Simulation summary

According to PET-MAD-S 1.6 (machine-learned potential), Nb8AsP7 (space group C2, no. 5) has a mean atomic volume of 16 A^3/atom. At the PET-OMat-S (machine-learned potential) level, SnSi3C4 (space group P-43m, no. 215) (at 8 GPa) shows a mean atomic volume of 11 A^3/atom. According to PBEsol, FeCoMn (space group P3m1, no. 156) (remark: doubtful) has a mean atomic volume of 10 A^3/atom. According to SevenNet-0 (machine-learned potential), Cs2TeBrF6 (space group Fm-3m, no. 225) has a mean atomic volume of 26 A^3/atom.